formula; case; functional; remark; TS energy shift, covered minus clean surface, gas-referenced [eV]
reaction Ru(dmbd)(CO)3* → Ru(dmbd)(CO)2* + CO* on Ru(0001) precovered with 3.8 CO per nm²; 1.59 nm² cell, dmbd: 2,3-dimethylbutadiene; optB88-vdW//rev-vdW-DF2; "the same calculation in rev-vdW-DF2 missed its lab check on clean surfaces' barriers; the clean surface's value is doubtful"; 0.01
the reaction RhCl(PF3)2* → Rh(PF3)2* + Cl* on Rh(111) precovered with 11.4 Al per nm²; 1.57 nm² cell; r2SCAN+rVV10//rev-vdW-DF2; "the same calculation in rev-vdW-DF2 missed its lab check on clean surfaces' barriers; the surface itself rearranges; counts from the reactant's rearranged layer; the top may be too high, as its layer is in a higher form than the reactant's; the search may have missed a lower arrangement of the layer; the slab's lower magnetic state isn't used; the clean surface's value is doubtful"; -1.07